First-principles data

crystal, case, functional, remark, "O 1s binding energy shift in the initial-state approximation, relative to the O mean in the pristine film [eV]", initial-state oxygen 1s core-electron binding energy minus that of the same atom without the defect [eV]
amorphous InGaZnO4 with a low mass density of 4.75 g cm⁻³, "O atom (bonded to 2 In and 1 Zn; to 2 In and 2 Zn without the defect; 2.69 Å from the defect) at interstitial H (charge +1; as a hydroxyl; nearest metals Zn at 2.5 Å, Ga at 2.6 Å, Zn at 2.6 Å, In at 2.6 Å and In at 2.8 Å)", r²SCAN, "not checked against measurements; a learned potential made the glass; without the cell's charged background, about 0.2 eV higher per unit of positive charge; with the core hole its sign may differ", -0.24, -0.24